{"formula": "a-InGaZnO (In:Ga:Zn = 1:2:1)", "case": "Ga atom (bonded to 4 O at 1.80 to 1.94 Å), pristine, quenched model 6", "xc": "r2SCAN with semicore states", "remark": "such values missed their lab check; a learned potential made the glass", "quadrupole coupling C_Q of ⁷¹Ga [MHz]": -23.4}
{"formula": "a-InGaZnO (In:Ga:Zn = 3:1:1)", "case": "In atom (neighbours O at 2.07, 2.07, 2.11, 2.16 and 2.23 Å; nearest metal In at 3.21 Å; 4.39 Å from the defect) at an O vacancy with one H 2.4 Å away (charge 0; as H on metal; the missing O was bonded to 3 In and 1 Ga; the metals nearest to the vacant site are Ga at 1.6 Å, In at 2.3 Å, In at 2.5 Å, In at 3.6 Å and Ga at 3.8 Å)", "xc": "LAK on r2SCAN geometries", "remark": "not checked against measurements; a learned potential made the glass; it may ionize in a larger cell; the isotropic part lacks core polarization; this form is never the stable one in HSE06", "isotropic ¹¹⁵In hyperfine coupling [MHz]": 117, "principal ¹¹⁵In hyperfine value (smallest in size) [MHz]": 115, "principal ¹¹⁵In hyperfine value (middle in size) [MHz]": 116, "principal ¹¹⁵In hyperfine value (largest in size) [MHz]": 121}
{"formula": "Sn–O bond cleavage in Sn(OH)-OSnOH (a cluster model of SnO) by F⁻ in aqueous solution", "case": "with 3 extra explicit water molecules and 1 M etchant, route where the new group first attaches to the metal", "xc": "PBE0-D3(BJ)/SMD//B3LYP-D4", "remark": "this method missed its lab check; the change with temperature is unreliable; the metal has fewer neighbors than in many solids, so may react far more easily than its film; the metal may hold too few waters; ωB97M-V's barriers on metals are below measured ones; forms with a further bridge, which can be much lower, were left out", "log10 of the Eyring rate per bond in s⁻¹ (80 °C, 1 mol/L of etchant)": 8.6}
{"formula": "(V_O + F) near the interface of Al0.25Ga0.75N(0001) with overlying Al2O3", "case": "1.1 Å from the N-face Al0.25Ga0.75N (000-1) interface (interface 2) into the amorphous Al2O3", "xc": "HISS", "remark": "one site in one model; the defect moves or rebonds away from this site; not checked against measurements", "passivation reaction energy (negative if exothermic) exchanging atoms with F2 molecules (Fermi level at mid-gap of Al0.25Ga0.75N) [eV]": -6.35, "passivation reaction energy (negative if exothermic) from HF, releasing 1/2 H2 (Fermi level at mid-gap of Al0.25Ga0.75N) [eV]": -3.31}